Crystal	Space group	Case	Theory	Remark	Result	measured
rhombohedral Al4HfBa	R3m	neutral vacancy on the Hf sublattice, biaxial ε∥ = +1% on (111), 24 atoms/cell	r²SCAN	-	mean density of states in a window of roughly ±0.4 eV centred on EF 0.583 states/eV per atom	-
alpha-GaTe	-	atomically thin sheet, thickness 1 layer	HSE06@PBE	doubtful: the k-mesh, or the interpolation on it, may be too coarse	ionisation energy 5.2 eV	GaTe (C2/m): ionisation energy = 4.95 eV